With HSE06, we obtain for TaGe$_{2}$ (tantalum digermanide) [I4/mmm] a formation energy of -0.22 eV/atom.
With PBEsol, we obtain for Sr$_{2}$AsI [R$\bar{3}$m] a formation energy of -1.54 eV/atom.